Crystal	Space group	System	Theory	Result
ordered Sn0.5Ge0.5Se	Pmc21	2D sheet, number of layers: 2	LDA	calculated bandgap energy 0.73 eV
Hf2Sn2S7Se	Cm	neutral Se-on-S antisite (site 1 of 5), 24-atom cell, from the pure elements	MACE-MPA-0 (machine-learned potential)	formation energy 0.29 eV